{"formula": "non-crystalline In–Ga–Zn oxide with [In]:[Ga]:[Zn] = 2:1:3", "case": "In atom (bonded to 5 O; to 6 O without the defect; 2.48 Å from the defect) at an O vacancy holding two H (charge 0; as two H on metals; the missing O was bonded to 3 In and 1 Zn; nearest metals In at 2.0 Å, Zn at 2.3 Å, In at 2.5 Å, In at 2.5 Å and Zn at 2.6 Å)", "xc": "HSE06 on r2SCAN geometries", "remark": "such values missed their lab check, which had only other elements; a learned potential made the glass", "¹¹⁵In nuclear quadrupole coupling constant (C_Q) [MHz]": 221}
{"formula": "amorphous oxide of In and Zn in the atomic ratio 2:1", "case": "In atom (bonded to 4 O; 3.05 Å from the defect) at an O vacancy holding two H (charge +2; as one H on metal and a hydroxyl; the missing O was bonded to 4 In; nearest metals In at 1.9 Å, In at 2.0 Å, In at 2.4 Å, In at 2.6 Å and In at 3.3 Å)", "xc": "LAK on r2SCAN geometries", "remark": "such values missed their lab check, which had only other elements; a learned potential made the glass; includes a lasting rearrangement of the glass", "¹¹⁵In nuclear quadrupole coupling constant (C_Q) [MHz]": -329}
{"formula": "amorphous In-Ga-Zn oxide (In:Ga:Zn = 2:1:1)", "case": "In atom (with a share of the trapped electrons; neighbours O at 2.12, 2.16, 2.29 and 2.34 Å; nearest metal In at 3.02 Å; 2.07 Å from the defect) at an O vacancy holding one H (charge -1; as H on metal; the missing O was bonded to 2 In and 1 Ga; nearest metals In at 2.0 Å, In at 2.1 Å, Ga at 2.1 Å, Zn at 2.7 Å and Zn at 3.2 Å)", "xc": "HSE06 on r2SCAN geometries", "remark": "such values missed their lab check, which had only other elements; a learned potential made the glass; it may ionize in a larger cell; metals trap two of the electrons, and in HSE06 such forms are almost never as stable as charge +1", "¹¹⁵In nuclear quadrupole coupling constant (C_Q) [MHz]": 265, "quadrupolar asymmetry parameter η_Q": 0.47}
{"formula": "non-crystalline In–Ga–Zn oxide with [In]:[Ga]:[Zn] = 10:1:1", "case": "In atom (with a share of the trapped electrons; neighbours O at 2.08, 2.09 and 2.24 Å; nearest metal In at 2.92 Å; 1.36 Å from the defect) at an O vacancy (charge 0; the missing O was bonded to 4 In; nearest metals In at 1.4 Å, In at 2.1 Å, In at 2.2 Å, In at 2.5 Å and In at 3.8 Å)", "xc": "HSE06 on r2SCAN geometries", "remark": "such values missed their lab check, which had only other elements; a learned potential made the glass; it may ionize in a larger cell", "¹¹⁵In nuclear quadrupole coupling constant (C_Q) [MHz]": 293, "quadrupolar asymmetry parameter η_Q": 0.49}
{"formula": "non-crystalline In–Ga–Zn oxide with [In]:[Ga]:[Zn] = 4:1:1", "case": "In atom (bonded to 6 O; 3.09 Å from the defect) at interstitial H (charge -1; as H on metal; nearest metals In at 1.8 Å, In at 3.1 Å, In at 3.4 Å, In at 3.5 Å and In at 3.5 Å)", "xc": "LAK on r2SCAN geometries", "remark": "such values missed their lab check, which had only other elements; a learned potential made the glass; usually not the lowest form at this charge", "¹¹⁵In nuclear quadrupole coupling constant (C_Q) [MHz]": 256}
{"formula": "non-crystalline In–Ga–Zn oxide with [In]:[Ga]:[Zn] = 3:1:1", "case": "In atom (bonded to 5 O at 2.06 to 2.28 Å), defect-free, quenched sample 6", "xc": "LAK on r2SCAN geometries", "remark": "such values missed their lab check, which had only other elements; a learned potential made the glass", "¹¹⁵In nuclear quadrupole coupling constant (C_Q) [MHz]": -298}
{"formula": "non-crystalline In–Ga–Zn oxide with [In]:[Ga]:[Zn] = 5:1:6", "case": "In atom (bonded to 4 O and 1 H; to 5 O without the defect; 2.17 Å from the defect) at an O vacancy holding two H (charge +2; as one H on metal and a hydroxyl; the missing O was bonded to 2 In and 1 Ga; nearest metals Ga at 1.8 Å, In at 2.3 Å, In at 2.4 Å, Zn at 3.4 Å and Zn at 3.7 Å)", "xc": "r²SCAN", "remark": "such values missed their lab check, which had only other elements; a learned potential made the glass", "¹¹⁵In nuclear quadrupole coupling constant (C_Q) [MHz]": -334, "quadrupolar asymmetry parameter η_Q": 0.72}
{"formula": "non-crystalline In–Ga–Zn oxide with [In]:[Ga]:[Zn] = 1:2:1", "case": "In atom (bonded to 6 O; 3.55 Å from the defect) at interstitial H (charge -1; as a hydroxyl; nearest metals Zn at 2.5 Å, Zn at 2.5 Å, Ga at 2.6 Å, Ga at 2.6 Å and Ga at 2.9 Å)", "xc": "HSE06 on r2SCAN geometries", "remark": "such values missed their lab check, which had only other elements; a learned potential made the glass; metals trap two of the electrons, and in HSE06 such forms are almost never as stable as charge +1; includes a lasting rearrangement of the glass", "¹¹⁵In nuclear quadrupole coupling constant (C_Q) [MHz]": -132}
{"formula": "non-crystalline In–Ga–Zn oxide with [In]:[Ga]:[Zn] = 2:1:2", "case": "In atom (bonded to 6 O; 2.22 Å from the defect) at an O vacancy holding one H (charge +1; as H on metal; the missing O was bonded to 3 In and 1 Zn; nearest metals In at 1.8 Å, Zn at 2.0 Å, In at 2.2 Å, Ga at 3.5 Å and Zn at 3.7 Å)", "xc": "LAK on r2SCAN geometries", "remark": "such values missed their lab check, which had only other elements; a learned potential made the glass; includes a lasting rearrangement of the glass", "¹¹⁵In nuclear quadrupole coupling constant (C_Q) [MHz]": -150}
{"formula": "amorphous InGaZnO4 of low density (5.24 g/cm³)", "case": "In atom (bonded to 5 O; 3.89 Å from the defect) at an O vacancy (charge 0; the missing O was bonded to 2 Ga and 1 Zn; nearest metals Ga at 1.3 Å, Ga at 1.5 Å, Zn at 3.1 Å, Ga at 3.9 Å and In at 3.9 Å)", "xc": "r²SCAN", "remark": "such values missed their lab check, which had only other elements; a learned potential made the glass", "¹¹⁵In nuclear quadrupole coupling constant (C_Q) [MHz]": 129, "quadrupolar asymmetry parameter η_Q": 0.33}
{"formula": "amorphous oxide of In and Ga in the atomic ratio 3:1", "case": "In atom (bonded to 5 O; to 6 O without the defect; 3.20 Å from the defect) at interstitial H (charge +1; as a hydroxyl; nearest metals Ga at 2.5 Å, In at 2.5 Å, In at 2.6 Å, In at 2.6 Å and In at 3.1 Å)", "xc": "LAK on r2SCAN geometries", "remark": "such values missed their lab check, which had only other elements; a learned potential made the glass", "¹¹⁵In nuclear quadrupole coupling constant (C_Q) [MHz]": 343}
{"formula": "amorphous In-Ga-Zn oxide (In:Ga:Zn = 5:1:3)", "case": "In atom (bonded to 5 O; 3.90 Å from the defect) at an O vacancy holding two H (charge +2; as one H on metal and a hydroxyl; the missing O was bonded to 2 In, 1 Ga and 1 Zn; nearest metals In at 2.2 Å, Zn at 2.2 Å, In at 2.3 Å, Ga at 2.3 Å and In at 3.4 Å)", "xc": "r²SCAN", "remark": "such values missed their lab check, which had only other elements; a learned potential made the glass", "¹¹⁵In nuclear quadrupole coupling constant (C_Q) [MHz]": -155, "quadrupolar asymmetry parameter η_Q": 0.64}